crystal & space group & functional & result \\
\hline
Pd$_{12}$PtIn$_3$ & P4/mmm, tetragonal & DFT-r2SCAN & interband ε$_2$ at 0.5 eV 106; interband ε$_2$ at 0.75 eV 74; interband ε$_2$ at 1 eV 57; interband ε$_2$ at 1.25 eV 35; interband ε$_2$ at 1.5 eV 29; interband ε$_2$ at 2 eV 18 \\
LaCu$_2$GeSi & I4mm, tetragonal & DFT-r2SCAN & optical dielectric constant (real part, 633 nm) 1.7; imaginary relative permittivity (2nk) at 633 nm 16 \\